Relaxed structures from a DFT study of an extra N atom in amorphous Ru37Ta37N26

They can include metastable forms, forms that only their symmetry keeps from distorting, and reference structures, such as a clean host or a free molecule. Many lattices were held, and may come from another functional. Learned potentials proposed many of the starting structures, and made any amorphous part.

A cell of the glass with one added N atom (29 N, 40 Ru and 40 Ta atoms), relaxed in r2SCAN:
109
Lattice="11.3928 -0.431 -0.1906 -0.4366 11.1697 0.1315 -0.1935 0.1338 11.4215" pbc="T T T"
Ru 6.876 1.849 -0.072
Ru 9.586 2.541 -0.02
N 9.252 4.586 0.095
Ru 1.999 5.148 0.062
Ru 1.586 7.784 0.188
Ta 2.722 2.251 0.277
N 9.956 10.388 0.299
Ta 10.69 8.352 0.647
Ru 4.219 8.739 0.601
N 7.42 9.349 0.93
Ta 11.19 0.98 0.988
N 1.291 9.776 0.951
Ru 0.447 3.81 1.531
Ru 4.984 1.942 1.65
Ru 6.21 4.542 1.58
Ru 5.686 10.676 1.583
N 10.051 6.7 1.712
Ru 3.033 10.941 1.719
Ru 8.12 7.481 1.756
Ru 3.566 4.118 1.865
Ta 8.199 1.55 2.072
Ta 9.143 4.754 2.078
Ru 5.652 6.901 2.065
Ru 3.019 6.796 2.246
Ta 8.916 10.012 2.236
Ta 0.569 6.22 2.355
N 10.852 9.231 2.684
N 10.173 0.714 2.821
Ru 2.029 1.91 2.814
Ta 1.527 9.017 2.918
Ru 4.183 8.974 3.143
N 7.131 10.914 3.148
N 8.951 3.131 3.301
Ru 6.783 3.129 3.574
Ta 10.963 2.575 3.773
Ta 9.804 7.618 3.765
Ta 6.715 8.862 3.772
Ta 0.499 0.126 3.889
Ta 5.723 0.564 3.921
Ru 1.976 4.393 3.907
Ru 7.41 6.05 3.931
Ta 4.681 5.503 4.011
Ru 4.148 2.696 4.143
N 0.469 7.568 4.134
Ru 3.106 -0.029 4.394
N 8.783 9.377 4.401
Ru 11.044 5.335 4.539
Ta 8.922 0.275 4.791
Ta 2.204 6.767 5.034
Ta 8.601 4.185 5.183
N 11.102 0.931 5.282
Ta 4.258 8.879 5.508
N 10.713 3.681 5.569
N 4.259 6.759 5.649
Ta 1.957 1.956 5.696
Ru 5.818 3.987 5.746
N 6.382 8.564 5.843
Ru 1.049 9.158 5.811
Ru 7.389 2.018 6.247
Ru 6.181 10.597 6.203
Ru 9.237 6.502 6.344
Ru 4.641 1.425 6.392
Ru 3.271 3.944 6.42
Ta 6.464 6.447 6.356
Ta 8.387 8.826 6.434
N 10.551 8.466 6.52
Ta 10.034 2.276 6.846
Ta 0.804 5.148 7.059
N 1.626 7.042 7.066
Ta -0.47 10.995 7.079
Ta 2.716 10.586 7.191
Ru 8.862 0.15 7.329
N 1.606 0.81 7.411
N 3.859 8.798 7.618
Ru 7.815 4.57 7.739
Ta 3.676 6.687 7.656
N 1.681 3.492 7.917
Ta 5.525 3.47 8.249
Ru 5.978 8.696 8.263
Ta 6.468 0.482 8.51
Ru 10.252 4.816 8.508
N 4.842 1.59 8.642
Ta -0.437 8.36 8.632
Ta 2.837 1.856 8.693
N 10.213 2.677 8.802
Ta 8.227 6.875 8.945
Ru 8.14 2.256 9.043
Ru 8.727 9.388 9.05
N 10.794 9.999 8.992
Ru 3.122 4.493 9.099
Ru 5.584 5.964 9.155
Ru 1.567 6.698 9.271
N 2.796 10.883 9.365
Ta 10.425 0.693 9.537
N 1.369 8.679 9.626
Ta 3.432 8.894 9.629
N 6.767 10.012 9.665
Ta 0.662 3.72 9.825
N 1.066 1.572 10.318
N 9.748 7.64 10.282
Ta 1.129 10.632 10.5
Ta 7.279 4.476 10.646
N 7.048 6.576 10.579
Ru 4.404 0.795 10.69
Ta 10.598 5.778 10.785
Ru 4.74 3.668 10.914
Ta 6.261 8.418 10.912
Ta 8.187 -0.064 10.987
Ta 4.035 6.24 11.242

A cell of the glass with one added N atom (29 N, 40 Ru and 40 Ta atoms), relaxed in r2SCAN:
109
Lattice="11.2537 -0.0185 0.0531 -0.0198 11.4927 -0.0211 0.05 -0.0218 11.5057" pbc="T T T"
Ta 4.56 1.593 0.078
Ru 5.909 3.739 0.072
Ta 2.122 6.838 0.179
Ru 10.37 1.581 0.255
N 0.248 5.987 0.407
Ru 8.777 10.798 0.49
Ru 7.607 1.591 0.62
Ta 0.59 3.955 0.714
Ta 9.431 6.078 0.832
Ru 4.125 5.55 0.991
Ru 2.144 1.976 1.233
Ru 10.478 8.701 1.227
Ru 2.056 9.064 1.235
Ta 7.703 8.401 1.33
Ta 4.696 8.153 1.52
Ru 4.12 10.737 1.521
N 5.797 0.656 1.605
Ru 9.197 3.585 1.623
Ta 0.698 11.481 1.887
Ru 4.314 3.158 2.154
Ru 6.762 4.995 2.278
Ru 0.524 6.692 2.341
N 8.064 6.625 2.437
Ru 6.848 10.685 2.376
Ru 9.161 0.932 2.631
Ru 2.176 4.493 2.823
Ta 6.684 2.422 2.864
Ru 11.212 2.454 2.941
Ru 9.281 9.969 3.028
Ru 3.018 7.099 3.14
Ru 4.89 0.687 3.539
Ta 0.663 8.964 3.558
Ta 2.371 1.921 3.781
Ta 6.422 7.158 3.799
Ru 4.888 9.381 3.753
Ru 2.538 10.567 3.766
Ru 10.952 4.845 3.928
Ta 4.576 4.91 3.937
Ta 9.475 7.003 3.851
Ru 8.885 3.34 4.141
Ru 11.257 -0.016 4.484
Ru 7.406 9.434 4.696
N 7.118 2.427 4.954
Ta 8.287 0.678 5.077
N 3.72 0.857 5.186
Ta 1.91 4.544 5.3
Ru 9.995 9.208 5.318
N 5.553 6.13 5.359
Ru 0.734 7.13 5.427
Ta 3.205 8.217 5.439
Ta 7.165 4.666 5.517
Ta 10.818 2.401 5.687
N 1.616 2.557 5.734
N 3.903 3.951 5.727
Ta 5.215 2.421 5.796
Ta 4.981 10.803 6.034
N 2.635 6.348 6.121
Ru 8.269 7.202 6.145
N 6.945 10.996 6.097
Ru 1.136 9.747 6.214
Ta 2.049 0.653 6.333
Ru 5.665 8.027 6.322
Ta 10.316 5.337 6.366
N 9.185 1.568 6.681
Ru 10.148 11.316 6.928
N 8.358 5.347 7.104
Ta 4.483 5.469 7.088
N 6.274 3.7 7.197
Ta 8.046 9.721 7.266
N 5.088 1.073 7.403
N 10.637 3.582 7.513
Ta 8.534 3.264 7.632
Ta 10.569 8.204 7.722
Ta 1.78 6.81 7.953
Ru 3.607 9.156 7.962
N 8.416 7.894 8.223
N 2.131 0.837 8.284
N 10.906 6.209 8.305
N 2.954 5.213 8.487
N 9.957 10.101 8.638
Ta 0.799 10.718 8.666
Ta 5.946 8.264 8.827
Ta 5.799 2.339 8.853
Ta 3.967 -0.002 8.961
N 7.858 1.922 9.091
Ru 6.112 5.028 9.058
Ta 8.499 6.074 9.092
Ta 10.954 4.406 9.333
N 7.289 9.907 9.277
Ta 9.216 0.39 9.553
Ru 3.877 6.806 9.634
N 3.825 2.3 9.66
N 11.084 0.983 9.816
Ru 1.71 8.764 9.901
N 5.649 0.574 10.082
Ta 1.763 1.766 10.06
N 1.429 3.797 10.223
Ta 3.513 4.253 10.209
Ru 11.017 6.939 10.224
Ta 9.085 8.862 10.197
Ta 8.255 3.481 10.512
Ru 4.084 9.199 10.715
Ta 6.424 10.482 10.978
N 8.186 7.162 11.115
N 10.175 3.595 11.165
Ta 6.285 6.295 11.175
Ru 11.242 10.468 11.228
Ru 2.488 11.117 11.182
N 6.016 8.409 11.317

A cell of the glass with one added N atom (29 N, 40 Ru and 40 Ta atoms), relaxed in r2SCAN:
109
Lattice="11.3825 -0.1614 0.2602 -0.1592 11.4603 0.1303 0.2565 0.1327 11.1428" pbc="T T T"
N 0.442 8.147 0.181
Ta 0.066 6.106 0.322
Ru 4.933 3.767 0.4
Ru 7.609 6.747 0.63
Ru 9.73 8.177 0.584
Ta 7.679 9.833 0.579
Ru 2.233 11.146 0.777
N 4.545 5.857 1.045
Ta 2.275 8.659 1.111
Ru 8.927 4.708 1.353
Ta 4.497 1.474 1.541
Ta 10.886 10.847 1.496
Ta 1.587 2.211 1.607
N 5.986 10.029 1.822
N 8.801 11.344 1.796
Ta 2.721 5.331 1.928
Ta 9.552 2.02 2.078
Ru 6.869 2.996 2.175
Ru 11.339 3.968 2.242
Ru -0.029 8.164 2.266
Ta 7.078 0.387 2.373
N 2.823 0.459 2.437
Ta 6.105 5.571 2.359
N 11.307 1.042 2.52
Ru 4.197 7.675 2.468
Ru 8.919 6.929 2.943
Ru 6.736 8.375 2.921
Ru 9.143 9.611 3.01
Ru 4.199 3.409 3.087
Ta 4.299 10.276 3.129
Ru 1.575 10.168 3.196
Ru -0.002 6.036 3.608
Ru 8.771 4.303 3.755
N 2.097 5.596 3.907
Ru 1.595 3.566 4.028
Ta 2.196 7.693 4.023
Ru 11.03 0.071 4.251
Ta 2.872 1.2 4.328
Ru 8.157 1.649 4.316
Ru 5.425 1.324 4.408
Ru 4.194 5.79 4.54
Ru 6.703 10.514 4.659
N 0.865 1.749 4.783
Ta 6.361 3.69 4.773
Ru 6.963 6.18 4.907
N 2.806 10.551 4.904
Ta 10.858 8.826 4.985
Ru 8.272 8.432 5.126
Ta 10.466 2.827 5.173
Ta 5.385 8.057 5.151
Ru 3.823 3.304 5.77
Ta 9.779 5.969 5.792
N 1.214 8.375 5.836
N 9.102 4.101 5.884
Ta 8.928 11.07 5.897
Ta 1.929 5.235 5.998
Ta 4.504 10.701 6.243
N 10.893 10.44 6.362
Ta 1.51 10.35 6.506
Ru 3.01 7.538 6.576
Ta 1.409 2.23 6.703
N 0.102 5.674 6.719
Ta 6.749 1.535 6.846
N 5.668 3.463 6.84
Ru 7.504 4.404 7.111
Ta 4.86 5.503 7.135
N 8.673 0.953 7.207
Ru 6.78 9.602 7.172
N 10.976 2.839 7.265
Ta 7.467 7.099 7.379
Ru 3.733 1.266 7.51
Ta 0.163 7.626 7.482
N 3.331 9.557 7.492
Ru 9.49 9.008 7.557
N 9.481 6.901 7.716
N 1.696 0.574 7.82
Ru 2.745 3.755 8.301
N 3.635 6.826 8.421
Ta 0.33 4.519 8.461
Ta 4.897 8.553 8.536
N 1.007 9.298 8.527
Ta 9.49 2.307 8.563
N 7.487 2.851 8.569
Ru 5.577 0.031 8.743
Ta 5.426 3.073 8.931
Ta 8.142 11.057 8.934
N 10.437 0.459 9.164
Ta 2.595 10.678 9.206
N 0.231 6.503 9.309
N 9.624 4.263 9.404
Ru 6.603 5.885 9.484
Ta 2.046 7.621 9.522
Ta 0.899 1.512 9.711
Ta 9.481 6.357 9.744
Ru 7.835 8.434 9.663
Ta 10.711 9.945 9.783
Ta 4.082 5.572 10.003
Ru 3.546 1.895 10.275
N 3.478 8.927 10.308
N 6.675 11.039 10.4
Ta 7.831 3.849 10.591
N 0.945 10.992 10.592
Ru 9.463 0.873 10.909
Ru 6.521 1.488 10.913
Ru 1.947 4.024 10.888
Ru 10.731 3.361 10.954
N 2.37 6.114 11.067
Ru 5.594 7.664 11.163
Ta 4.973 10.167 11.204
